We ran r²SCAN+D3(BJ) on As₂S₃ (P1̄, #2) (uniaxial strain ∥ [010]: +1%) (remark: doubtful) and found that its average electron effective mass is 0.92 m_e.